Computed values

α-cristobalite SiO<sub>2</sub>(101) slab with single (Q3) silanols at a coverage of 4.9 nm⁻², O atom (in C5H7CuO2; bonded to C and Cu; one of 2 alike) of the adsorbed product of the step O-H* + Cu(acac)2 → O-Cu(acac)* + Hacac, coverage = 0.61/nm2 by PBEsol ΔSCF on r²SCAN+rVV10 geometries (remark: its lab check passed, but had no case like this; the product may have lower forms) → O 1s core ionization energy (relative to the vacuum level of the surface with no adsorbate, calibrated using one experimental peak) 537.96 eV, ΔBE(O 1s) vs. the substrate peak 0.02 eV
hydroxylated monoclinic HfO2(-111), with 2.3 terminal OH and 2.3 bridging OH per nm², surface O atom (bonded to 3 Hf, and to Ti of the adsorbate; 1.2 Å below the adsorbate-free surface's top heavy atom) beside intact adsorbed Ti(OiPr)4, coverage 0.57 per nm² by HSE06 ΔSCF on r²SCAN+rVV10 geometries (remark: its lab check passed, but had no case like this) → O 1s core ionization energy (relative to the vacuum level of the surface with no adsorbate, calibrated using one experimental peak) 534.96 eV, ΔBE(O 1s) vs. the substrate peak -0.24 eV